Computed values

Q: What does r2SCAN+rVV10 give for a freestanding (101)-oriented HfO2 thin film 8 cation layers thick, cut from the ferroelectric orthorhombic Pca2_1 phase (polarization along c, 1 Cl⁻ adsorbed on the positive surface and 1 H⁺ on the negative surface per 36 Å² cell) (remark: the same calculation in HSE06 missed its lab check; sensitive to the arrangement of H; the k-mesh can miss a band edge)?
A: The IE from the bulk valence band edge (P⁺ face) is 7.50 eV and the bulk-referenced IP on the negative side of the polarization is 6.12 eV.

Task: estimate the r2SCAN+rVV10 result for a freestanding (100)-oriented Hf0.5Zr0.5O2 thin film 6 cation layers thick, cut from the ferroelectric orthorhombic Pca2_1 phase (polar axis c, Hf and Zr in alternate planes, 1×2 cell, bare, doped with 2 La for Hf and 1 O vacancy per 51 Å² cell, dopants in the outermost cation layer at the face with the lower vacuum level before doping) (remark: not checked against measurements; the doped film is only metastable; the k-mesh can miss a band edge).
Answer: ionisation energy (face with the higher vacuum level before doping) 7.59 eV, ionisation energy (face with the lower vacuum level before doping) 5.49 eV, electron affinity (face with the higher vacuum level before doping) 3.91 eV, electron affinity (face with the lower vacuum level before doping) 1.81 eV and computed band gap (counting any surface states) 3.67 eV

Task: estimate the one-shot HSE06 on r2SCAN+rVV10 orbitals and geometries result for a T-phase (P42/nmc) Hf0.5Zr0.5O2 (110) film with 6 layers of metal ions and vacuum on both sides (indices based on a 3.6 × 3.6 × 5.2 Å unit cell, layered Hf/Zr ordering, 1 adsorbed NH3 per face, 26 Å² surface cell) (remark: not checked against measurements; it may have no barrier to the lower form; sensitive to the arrangement of H; only metastable; the k-mesh can miss a band edge).
Answer: ionization energy averaged over both surfaces 7.01 eV, EA (average of both surfaces) 1.63 eV and computed band gap (counting any surface states) 5.38 eV

Q: What does r2SCAN+rVV10 give for the 12-cation-layer free-standing (010) slab of C2/m θ-Al2O3 (indexed with a = 11.8 Å, b = 2.9 Å, c = 5.6 Å, no adsorbates) (remark: not checked against measurements; the k-mesh can miss a band edge)?
A: The ionization potential (IP) at the face with the higher vacuum level is 6.77 eV, the IP (surface with the lower vacuum level) is 6.63 eV, the E_vac − E_CBM at the surface with the higher vacuum level is 3.27 eV, the electron affinity (EA) on the lower-vacuum-level side is 3.13 eV and the computed band gap (counting any surface states) is 3.50 eV.

Task: estimate the r2SCAN+rVV10 result for a freestanding (001)-oriented ZrO2 thin film 6 cation layers thick, cut from the ferroelectric orthorhombic Pca2_1 phase (P ∥ c, 1×2 cell, 1 O²⁻ moved (P− face → P+ face) per 53 Å²) (remark: the same calculation in HSE06 missed its lab check; the k-mesh can miss a band edge).
Answer: IE from the bulk valence band edge (P⁺ face) 7.39 eV and bulk-referenced IP on the negative side of the polarization 8.00 eV

Q: What does r2SCAN+rVV10 give for an unsupported ultrathin film of alpha-phase Ga2O3 (corundum, R-3c) consisting of 7 cation layers parallel to (01-12) (indexed with a = 5.0 Å, b = 5.0 Å, c = 13.4 Å, no adsorbates) (remark: not checked against measurements; the k-mesh can miss a band edge)?
A: The ionization potential (IP) at the face with the higher vacuum level is 7.56 eV, the IP (surface with the lower vacuum level) is 6.24 eV, the E_vac − E_CBM at the surface with the higher vacuum level is 5.27 eV, the electron affinity (EA) on the lower-vacuum-level side is 3.95 eV and the computed band gap (counting any surface states) is 2.29 eV.

Q: What does r2SCAN+rVV10 give for a free-standing (0001) film of 10 cation layers cut from layered hexagonal (P63/mmc) ZnO (indexed with a = 3.4 Å, b = 3.4 Å, c = 4.4 Å, no adsorbates) (remark: not checked against measurements; the k-mesh can miss a band edge)?
A: The ionization energy averaged over both surfaces is 5.76 eV, the EA (average of both surfaces) is 4.20 eV and the computed band gap (counting any surface states) is 1.57 eV.

Task: estimate the r2SCAN+rVV10 result for a free-standing (101) film of 6 cation layers cut from rutile (P42/mnm) SnO2 (with 1 × (O replaced by NH) on each face per 27 Å² cell) (remark: not checked against measurements; sensitive to the arrangement of H; the k-mesh can miss a band edge).
Answer: ionization energy averaged over both surfaces 6.19 eV, EA (average of both surfaces) 5.05 eV and computed band gap (counting any surface states) 1.14 eV

Task: estimate the one-shot HSE06 on r2SCAN+rVV10 orbitals and geometries result for a T-phase (P42/nmc) HfO2 (101) film with 6 layers of metal ions and vacuum on both sides (hkl for a 3.6 × 3.6 × 5.2 Å cell, adsorbate-free, 2 Hf → In substitution + 1 O vacancy per 45 Å² cell, In in cation layer 2 (surface = 1)) (remark: not checked against measurements; the doped film is only metastable; the k-mesh can miss a band edge).
Answer: depth of the valence band maximum below the vacuum level of the face near the dopants 6.98 eV, ionization energy at the surface far from the dopants 7.90 eV, χ (dopant-side surface) 2.15 eV, electron affinity χ on the far side of the film 3.07 eV and computed band gap (counting any surface states) 4.84 eV

Task: estimate the r2SCAN+rVV10 result for a substrate-free film of 6 cation layers cut parallel to (10-10) from a wurtzite-type GaN crystal (P63mc) (without adsorbed species) (remark: the same calculation in HSE06 missed its lab check; the k-mesh can miss a band edge).
Answer: ionisation potential from the bulk valence band maximum averaged over the two faces 6.05 eV

Task: estimate the HSE06 on r2SCAN+rVV10 geometries result for a free-standing (100) film of 6 cation layers cut from brookite (Pbca) TiO2 (indexed on a 9.2 × 5.4 × 5.1 Å cell, with 1 × (O replaced by NH) on each face per 28 Å² cell) (remark: not checked against measurements; sensitive to the arrangement of H; the k-mesh can miss a band edge).
Answer: ionization energy averaged over both surfaces 7.08 eV, EA (average of both surfaces) 3.92 eV and computed band gap (counting any surface states) 3.17 eV